Simulation summary

crystal	space group	case	functional	remark	specific surface energy [J/m²]
Cr3B2	P4/mbm, #127	(101) surface, 8.9 Å film	PBEsol	doubtful: the cells may be in different spin or electronic states, so their differences needn't come from the stated change	4.09
SrNiSi2	R3m	(11-20) surface, 3.9 Å film	HSE03	doubtful: it includes the strain energy of another functional's geometry	0.96
AgGdMg	P-62m, #189	(10-10) surface, 6.6 Å film	PBEsol+SOC	not the ground state; doubtful: the cell's symmetry or starting geometry may have kept it from a lower structure	1.51
Ti2TaC3	P-3m1, #164	(11-20) surface, 9.2 Å film	PBEsol	-	3.98